Computed values

Y₃PdCu₂ (#123); r2SCAN; resistivity times mean free path, ρλ (along c): 14.64 10⁻¹⁶ Ω m²
MgCd₂Se₃ (#9); r2SCAN; formation energy: -1.00 eV/atom